Computed values

Formula  System  Functional  Remark  Result
ZrO2:Ba (6.25 cat%) in the monoclinic P21/c phase with compensating V_O on 3.12% of sites  fully relaxed Zr30Ba2O62 supercell, one special quasi-random structure  r2SCAN+rVV10  -  Born effective charge Z* of Ba (average) 2.88 e; Born effective charge Z* of Zr (average) 5.26 e; Born effective charge Z* of O (average) -2.64 e
Hf0.5Zr0.5O2:Ba (3.12 cat%) in the monoclinic P21/c phase with compensating V_O on 1.56% of sites  epitaxially strained to the (111) plane of the polar phase at 0% biaxial strain, in its own lowest-energy orientation, single Zr16Hf15BaO63 SQS  r2SCAN+rVV10  the monoclinic phase is strongly distorted  Born effective charge Z* of Ba (average) 2.88 e; Born effective charge Z* of Hf (average) 5.23 e; Born effective charge Z* of Zr (average) 5.27 e; Born effective charge Z* of O (average) -2.63 e
tetragonal (P42/nmc) HfO2 with Ba on 3.12% of the cation sites and compensating vacancies on 1.56% of the O sites  clamped to the polar phase's (111) plane at -2% biaxial strain, in its own lowest orientation, one quasi-random Hf31BaO63 cell  r2SCAN+rVV10  the tetragonal cell is distorted, and is tetragonal only on average  Born effective charge Z* of Ba (average) 2.83 e; Born effective charge Z* of Hf (average) 5.21 e; Born effective charge Z* of O (average) -2.61 e
ZrO2:Ba (6.25 cat%) in the monoclinic P21/c phase with compensating V_O on 3.12% of sites  epitaxially strained to the (111) plane of the polar phase at 0% biaxial strain, in its own lowest-energy orientation, single Zr30Ba2O62 SQS  r2SCAN+rVV10  the monoclinic phase is strongly distorted  Born effective charge Z* of Ba (average) 2.90 e; Born effective charge Z* of Zr (average) 5.29 e; Born effective charge Z* of O (average) -2.65 e
Hf0.5Zr0.5O2:Ba (6.25 cat%) in the monoclinic P21/c phase with compensating V_O on 3.12% of sites  epitaxially strained to the (111) plane of the polar phase at +2% biaxial strain, in its own lowest-energy orientation, single Hf15Zr15Ba2O62 SQS  r2SCAN+rVV10  -  Born effective charge Z* of Ba (average) 2.89 e; Born effective charge Z* of Hf (average) 5.17 e; Born effective charge Z* of Zr (average) 5.22 e; Born effective charge Z* of O (average) -2.61 e
monoclinic (P21/c) ZrO2 with Ba on 3.12% of the cation sites and compensating vacancies on 1.56% of the O sites  clamped to the polar phase's (001) plane at -3% biaxial strain, in its own lowest orientation, one quasi-random Zr31BaO63 cell  r2SCAN+rVV10  -  Born effective charge Z* of Ba (average) 2.93 e; Born effective charge Z* of Zr (average) 5.31 e; Born effective charge Z* of O (average) -2.66 e
barium and molybdenum co-doped HfO2, monoclinic P21/c polymorph, 6.25% and 6.25% of cation sites respectively  fully relaxed Hf28Ba2Mo2O64 supercell, one special quasi-random structure  r2SCAN+rVV10  -  Born effective charge Z* of Ba (average) 2.93 e; Born effective charge Z* of Hf (average) 5.22 e; Born effective charge Z* of Mo (average) 6.57 e; Born effective charge Z* of O (average) -2.58 e
monoclinic (P21/c) HfO2 with Ba on 6.25% of the cation sites and compensating vacancies on 3.12% of the O sites  clamped to the polar phase's (001) plane at 0% biaxial strain, in its own lowest orientation, one quasi-random Hf30Ba2O62 cell  r2SCAN+rVV10  -  Born effective charge Z* of Ba (average) 2.86 e; Born effective charge Z* of Hf (average) 5.09 e; Born effective charge Z* of O (average) -2.56 e
barium and tungsten co-doped ZrO2, monoclinic P21/c polymorph, 6.25% and 6.25% of cation sites respectively  fully relaxed Zr28Ba2W2O64 supercell, one special quasi-random structure  r2SCAN+rVV10  -  Born effective charge Z* of Ba (average) 2.93 e; Born effective charge Z* of Zr (average) 5.36 e; Born effective charge Z* of W (average) 6.96 e; Born effective charge Z* of O (average) -2.65 e